{"formula": "HgRb2F4", "sg": "I4/mmm, tetragonal", "xc": "DFT (r2SCAN)", "magnitude of CQ(Hg) [MHz]": 96.9, "highest pure quadrupole resonance frequency of mercury [MHz]": 48.5}
{"formula": "SnSe3", "sg": "P21/m", "xc": "HSE06 + spin-orbit coupling", "undoped Seebeck coefficient along the third-best conducting direction at 600 K [μV K⁻¹]": 3}
{"formula": "IrRh5Hf2", "sg": "Pbam, orthorhombic", "case": "193Ir Mössbauer spectrum", "xc": "DFT (r2SCAN)", "Ir quadrupole splitting [mm/s]": -1.12, "Vzz at the Ir nucleus [×10²¹ V/m²]": -7.25, "η of the EFG at Ir": 0.09}
{"formula": "AlB2-type vanadium diboride", "measured": "formation enthalpy -203.9 kJ/mol (hexagonal)", "xc": "r2SCAN0", "formation enthalpy [eV/atom]": -0.8}